In cluster with 4 atoms on Ta(110), lowest form found, unreacted with the surface by PBEsol (remark: the same calculation in r2SCAN+rVV10 missed its lab check) => average adatom–adatom binding energy per atom of the cluster, isolated-adatom reference (positive = attractive) 0.26 eV, detachment energy of one atom to an isolated adatom 0.39 eV, cluster binding energy per atom with respect to atoms in vacuum (> 0 if bound) 3.35 eV, ΔE of fission into supported clusters of size 2 and 2 0.56 eV
an isolated pair of neutral Pd and Lu atoms, lowest electronic state found, relative to the separate atoms by scalar-relativistic ωB97M-V (remark: not checked against measurements) => E_int at R = 1.4 Å 30.84 eV, E_int at R = 1.5 Å 18.06 eV, E_int at R = 1.6 Å 9.976 eV, E_int at R = 1.8 Å 1.734 eV, E_int at R = 2 Å -1.389 eV, E_int at R = 2.2 Å -2.431 eV
Pca2₁ Hf0.5Zr0.5O2 with an uncompensated oxygen-vacancy concentration of 1.56% of the O sublattice, stress-free, one quasi-random Hf16Zr16O63 cell, single domain, axis 1 the long one and 3 along the polarization as counted from fluorite by LDA (remark: not checked against measurements) => piezoelectric charge coefficient (d33) -3.9 pm/V, piezoelectric charge coefficient (d31) -0.7 pm/V, piezoelectric charge coefficient (d32) -2.2 pm/V, piezoelectric charge coefficient (d15) -1.6 pm/V, piezoelectric charge coefficient (d24) 8.1 pm/V, effective thin-film piezoelectric constant d33,f, clamped in plane, along c -4.93 pm/V
the reaction MoBr4* → MoBr3* + Br* on Mo(110) precovered with 5.3 Br per nm², 1.12 nm² cell by RPBE//rev-vdW-DF2 (remark: it may split as it lands; the barrier may be too high, as the path starts above the reactants' lowest state; no saddle, and the path may rise further) => E_max(proposed path) − E(adsorbed reactant) 0.37 eV